[PBEsol+SOC] orthorhombic Ge5 Si2 Sn1 (Pmm2) (remark: doubtful: it includes the strain energy of another functional's geometry): formation energy = 0.0 eV per atom
[BLYP] FeP4 (C2221): formation energy = -0.2 eV per atom
[RPA@r2SCAN] rhombohedral Bi1 In1 Te3 (R3m): formation energy = -0.3 eV per atom
[DFT-PBEsol] tetragonal Fe6 Ga2 N1 (P4/mmm): formation energy = -0.2 eV per atom